Computed values

the reaction Mo(CO)(NO)* → Mo(NO)* + CO* on Mo(321); harmonic transition-state theory on r2SCAN+rVV10//rev-vdW-DF2 (remark: the same calculation in rev-vdW-DF2 missed its lab check on barriers; a lower path, on which other bonds change too, may exist); log10 of the forward rate constant in s⁻¹ at 200 °C: 4.1; log10 of the forward rate constant in s⁻¹ at 300 °C: 5.7; log10 of the forward rate constant in s⁻¹ at 400 °C: 6.8
CH4* dissociation to CH3* + H* at the (111) surface of rhodium; harmonic transition-state theory on RPBE//rev-vdW-DF2 (remark: the reactant is unbound in this method, so this means little); log10 of the forward rate constant in s⁻¹ at 200 °C: 2.7; log10 of the forward rate constant in s⁻¹ at 300 °C: 4.1; log10 of the forward rate constant in s⁻¹ at 400 °C: 5.2
CH2NC(CH3)NC* dissociation to CHNC(CH3)NC* + H* at the (10-15) surface of ruthenium; harmonic transition-state theory on r2SCAN+rVV10//rev-vdW-DF2 (remark: the same calculation in rev-vdW-DF2 missed its lab check on barriers); log10 of the forward rate constant in s⁻¹ at 200 °C: 8.2; log10 of the forward rate constant in s⁻¹ at 300 °C: 9.2; log10 of the forward rate constant in s⁻¹ at 400 °C: 9.9; log10 of the reverse rate constant in s⁻¹ at 300 °C, per site at unit coverages: 5.9
CH3C(C)CH2* dissociation to CH3C(C)CH* + H* at the (111) surface of nickel; harmonic transition-state theory on r2SCAN+rVV10//rev-vdW-DF2 (remark: the same calculation in rev-vdW-DF2 missed its lab check on barriers); log10 of the forward rate constant in s⁻¹ at 200 °C: 8.3; log10 of the forward rate constant in s⁻¹ at 300 °C: 9.2; log10 of the forward rate constant in s⁻¹ at 400 °C: 9.8; log10 of the reverse rate constant in s⁻¹ at 300 °C, per site at unit coverages: 8.3
the reaction Mo((CH3)3CN)2(N(CH3)2)* → Mo((CH3)3CN)(N(CH3)2)* + (CH3)3CN* on Si-terminated tetragonal MoSi2(112); harmonic transition-state theory on optB88-vdW//rev-vdW-DF2 (remark: the same calculation in rev-vdW-DF2 missed its lab check on barriers; a lower path, on which other bonds change too, may exist); log10 of the forward rate constant in s⁻¹ at 200 °C: 2.3; log10 of the forward rate constant in s⁻¹ at 300 °C: 4.3; log10 of the forward rate constant in s⁻¹ at 400 °C: 5.7; log10 of the reverse rate constant in s⁻¹ at 300 °C, per site at unit coverages: -4.0
CNH* dissociation to CN* + H* at the (111) surface of copper; harmonic transition-state theory on rev-vdW-DF2 (remark: this method missed its lab check on barriers); log10 of the forward rate constant in s⁻¹ at 200 °C: 3.9; log10 of the forward rate constant in s⁻¹ at 300 °C: 5.5; log10 of the forward rate constant in s⁻¹ at 400 °C: 6.6; log10 of the reverse rate constant in s⁻¹ at 300 °C, per site at unit coverages: 3.3
reaction TiF* + H* → Ti* + HF* on Si-terminated C54-TiSi2(111); harmonic transition-state theory on optB88-vdW//rev-vdW-DF2 (remark: the same calculation in rev-vdW-DF2 missed its lab check on barriers; the saddle is only one stage's, and another may be higher; DFT didn't follow the whole path; the saddle is mainly another motion than the bond's breaking); log10 of the forward rate constant in s⁻¹ at 200 °C, per site at unit coverages: -10.4; log10 of the forward rate constant in s⁻¹ at 300 °C, per site at unit coverages: -6.0; log10 of the forward rate constant in s⁻¹ at 400 °C, per site at unit coverages: -2.9; log10 of the reverse rate constant in s⁻¹ at 300 °C, per site at unit coverages: 13.0
Co(CH2CCH2)(CO)2* → Co(CO)2* + CH2CCH2* on Co(0001); harmonic transition-state theory on rev-vdW-DF2 (remark: this method missed its lab check on barriers); log10 of the forward rate constant in s⁻¹ at 200 °C: 9.1; log10 of the forward rate constant in s⁻¹ at 300 °C: 9.8; log10 of the forward rate constant in s⁻¹ at 400 °C: 10.3
the reaction SiH3CH3* → CH3* + SiH3* on Si-terminated CoSi2(111); harmonic transition-state theory on rev-vdW-DF2 (remark: this method missed its lab check on barriers); log10 of the forward rate constant in s⁻¹ at 200 °C: -6.2; log10 of the forward rate constant in s⁻¹ at 300 °C: -3.1; log10 of the forward rate constant in s⁻¹ at 400 °C: -0.9; log10 of the reverse rate constant in s⁻¹ at 300 °C, per site at unit coverages: -8.1; log10 γ at 300 °C, γ = reaction probability per gas-surface collision: -15.6
SiF(ads) + H(ads) → HF(ads) + Si(ads) on Si-terminated tetragonal WSi2(112); harmonic transition-state theory on rev-vdW-DF2 (remark: this method missed its lab check on barriers; the surface itself rearranges); log10 of the forward rate constant in s⁻¹ at 200 °C, per site at unit coverages: -6.9; log10 of the forward rate constant in s⁻¹ at 300 °C, per site at unit coverages: -3.4; log10 of the forward rate constant in s⁻¹ at 400 °C, per site at unit coverages: -0.9
reaction Ir(C2H5)F5* + H* → IrF5* + C2H6* on the Al/Ir-terminated IrAl(110) surface; harmonic transition-state theory on optB88-vdW//rev-vdW-DF2 (remark: the same calculation in rev-vdW-DF2 missed its lab check on barriers; only an estimate, as no saddle converged); log10 of the forward rate constant in s⁻¹ at 200 °C, per site at unit coverages: 1.0; log10 of the forward rate constant in s⁻¹ at 300 °C, per site at unit coverages: 3.0; log10 of the forward rate constant in s⁻¹ at 400 °C, per site at unit coverages: 4.4; log10 of the reverse rate constant in s⁻¹ at 300 °C, per site at unit coverages: -7.3
elementary step CH3C(C)O* → CH3CC* + O* on the Ru/Si-terminated (110) surface of RuSi in the CsCl structure type; harmonic transition-state theory on optB88-vdW//rev-vdW-DF2 (remark: the same calculation in rev-vdW-DF2 missed its lab check on barriers; the barrier may be far too high, as the path may not begin at the reactant's lowest pose); log10 of the forward rate constant in s⁻¹ at 200 °C: 4.3; log10 of the forward rate constant in s⁻¹ at 300 °C: 5.9; log10 of the forward rate constant in s⁻¹ at 400 °C: 7.0; log10 of the reverse rate constant in s⁻¹ at 300 °C, per site at unit coverages: 5.7